Computed values

formula & symmetry & case & method & result & experimental value \\
\hline
Ta3NbO10 & P1 & -3% uniaxial strain along [100] & DFT-r2SCAN & calculated smallest direct gap 3.516 eV & - \\
ordered Sr2Mg0.5Zn0.5Sb2 & Cm & - & GW (G0W0@PBEsol) & calculated smallest direct gap 1.261 eV & - \\
SnSbF5 & P1 & - & DFT-HSE06 & calculated smallest direct gap 4.906 eV & - \\
magnesium telluride (MgTe) & P42/mnm & +1% [100] uniaxial strain & DFT-HSE06 & calculated smallest direct gap 3.291 eV; median energy of the optical transitions 6.043 eV; energy relative to the unstrained cell 0.088 meV/atom; uniaxial stress, positive in tension 0.102 GPa & unstrained MgTe (zincblende, F-43m): band gap 3.4 eV (direct, low temperature) \\